DFT results

Au1−xFex (x = 0.75) [Im-3m], statistically disordered mixed crystal by DFT-r2SCAN -> cell volume per atom 13.5 Å³ per atom
GdLaSn2O7 [Fd-3m], statistically disordered mixed crystal by DFT-r2SCAN -> cell volume per atom 13.5 Å³ per atom
Hf0.857Cr0.143Se2 [P-3m1], random alloy by r²SCAN+rVV10 -> cell volume per atom 24.4 Å³ per atom
In3TeBr7 [Cm] by r²SCAN+rVV10 -> cell volume per atom 31.3 Å³ per atom
(LaxDy1−x)2O3 (x = 0.25) [Ia-3], statistically disordered mixed crystal by DFT-r2SCAN -> cell volume per atom 15.7 Å³ per atom
Co21GeWB6 [Fm-3m], random alloy by DFT-r2SCAN -> cell volume per atom 9.7 Å³ per atom
(FexGa1−x)2O3 (x = 0.625) [R-3c], statistically disordered mixed crystal by r²SCAN+U -> cell volume per atom 10.0 Å³ per atom
lithium tantalum niobium oxide Li2TaNbO6 [P4mm] by DFT-r2SCAN -> cell volume per atom 12.4 Å³ per atom
PtSe0.743S1.257 [P-3m1], random alloy by r²SCAN+rVV10 -> cell volume per atom 19.8 Å³ per atom
Cu2Hg0.5Mn0.5SnS4 [I-42m], statistically disordered mixed crystal by DFT-r2SCAN -> cell volume per atom 20.8 Å³ per atom
CuGaxB1−xSe2 (x = 0.75) [I-42d], statistically disordered mixed crystal by DFT-r2SCAN -> cell volume per atom 20.5 Å³ per atom
SrMoxCr1−xO4 (x = 0.5) [I4_1/a], statistically disordered mixed crystal by DFT-r2SCAN -> cell volume per atom 14.3 Å³ per atom
n = 3 Ruddlesden–Popper O10Sr4Ti3 by DFT-r2SCAN -> cell volume per atom 12.6 Å³ per atom
(YxCa1−x)2Ru2O7 (x = 0.75) [Fd-3m], statistically disordered mixed crystal by DFT-r2SCAN -> cell volume per atom 11.9 Å³ per atom
B6Ge2Ni21 [Fm-3m] by DFT-r2SCAN -> cell volume per atom 9.6 Å³ per atom
CaxSr1−xSnO3 (x = 0.125) [Pnma], statistically disordered mixed crystal by DFT-r2SCAN -> cell volume per atom 13.2 Å³ per atom